{"compound": "diffusion of N toward the bulk at the stepped Rh(211) surface", "system": "7 N adatoms per cell (9.9 per nm²), the least tightly bound one going from its lowest-energy absorbed state up to 2.15 Å deep to the lowest-energy one 2.15–4.3 Å deep, the rest staying on the surface", "method": "BEEF-vdW on rescaled rev-vdW-DF2 geometries", "remark": "not checked against measurements; a whole plane shifted sideways, so it may depend on the slab's size", "overall activation barrier Ea (not ZPE-corrected) [eV]": 1.21}